{"formula": "am-InGaZnO4", "case": "Zn atom (bonded to 5 O at 1.97 to 2.29 Å), pristine, quenched model 4", "xc": "r²SCAN with semicore states", "remark": "such values missed their lab check; a learned potential made the glass", "C_Q(⁶⁷Zn) [MHz]": -24.9}
{"formula": "amorphous SiO2 with 4.1 OH per nm²", "case": "Mo(CO)6 adsorbed on a full inhibitor layer of HCOOH (bound by HCOOH + OH* → CHO2* + H2O; 4.1 per nm²), less one molecule per cell,, 1.45 nm² cell", "xc": "ωB97M-V//r²SCAN+rVV10", "remark": "not checked against measurements; one patch of a glass that a learned potential made; the slab has a lower form", "E_ads of the molecule (negative = bound) [eV]": -0.96}